Within DFT-LDA, ordered SnSe0.25S1.25Te0.5 (space group P1) (remark: doubtful: it includes the strain energy of another functional's geometry) is found to have an E_form of -0.4 eV per atom.